Calculated properties

montroydite (HgO) (+0.75% shear strain between [001] and [100]) was studied in PBE+D3(BJ), where its nearest-neighbor distance averaged over all atoms equals 2.066 Å, its shortest Hg–neighbor distance in the first coordination shell equals 2.065 Å and its longest Hg bond length in the first coordination shell equals 2.073 Å.
Within PBE, HfTiGeSi3 (C2, #5) (-2.4% biaxial strain in the (010) plane, other dimensions held) is found to have a nearest-neighbor distance averaged over all atoms of 2.558 Å, a shortest Ge–neighbor distance in the first coordination shell of 2.552 Å and a longest Ge bond length in the first coordination shell of 3.311 Å.
OsSi (Pm-3m, #221) (+4.5% shear strain between [110] and [001]) was studied in PBEsol, where its nearest-neighbor distance averaged over all atoms equals 2.491 Å, its shortest Si–neighbor distance in the first coordination shell equals 2.491 Å and its longest Si bond length in the first coordination shell equals 2.599 Å.
Within PBEsol, Ca2MgOsO6 (Fm-3m, #225) (on the lattice of Sr2MgOsO6) is found to have a nearest-neighbor distance averaged over all atoms of 2.100 Å and an average nearest-neighbor distance at the 12-coordinate Ca site of 2.781 Å.
A sheet of GeBiSbTe4 (+3% uniaxial strain along a shortest lattice vector, other dimensions held) was studied in PBEsol, where its nearest-neighbor distance averaged over all atoms equals 2.959 Å, its thickness d from the bottommost to the topmost atom equals 10.90 Å, its shortest Te–neighbor distance in the first coordination shell equals 2.796 Å and its longest Te bond length in the first coordination shell equals 3.230 Å.
NaLaTi2O6 (Amm2, #38) (+3.6% shear strain between [010] and [001]) was studied in PBE, where its nearest-neighbor distance averaged over all atoms equals 2.038 Å, its shortest Ti–neighbor distance in the first coordination shell equals 1.854 Å and its longest Ti bond length in the first coordination shell equals 2.143 Å.
Within PBEsol, LiNbO3 (Pna21, #33) (+2.4% biaxial strain in the (001) plane, other dimensions held) is found to have a nearest-neighbor distance averaged over all atoms of 1.924 Å, a shortest Li–neighbor distance in the first coordination shell of 2.017 Å and a longest Li bond length in the first coordination shell of 2.705 Å.
Within PBEsol, trigonal Te (P3121, #152) (+2.25% uniaxial strain along [1-100], other dimensions held) is found to have a nearest-neighbor distance averaged over all atoms of 2.902 Å, a shortest Te–neighbor distance in the first coordination shell of 2.899 Å and a longest Te bond length in the first coordination shell of 2.907 Å.